When the ligand transfer O* + NbF5 → O-NbF4* + F*, which hands F to a top Si atom (originally bonded to 4 O) on amorphous SiO2 bearing 1.4 free OH groups per nm² (1.45 nm² cell) is calculated with r2SCAN+rVV10 (remark: one patch of a glass that a learned potential made; the site is in a strained three-membered ring; the surface is metastable, as it has a lower form), the Bader charge on the reacting O atom in the transition state is -1.55 e, the Bader charge on the reacting Si atom in the transition state is 3.33 e, the Bader charge on the reacting Nb atom in the transition state is 3.04 e and the Bader charge on the reacting F atom in the transition state is -0.84 e.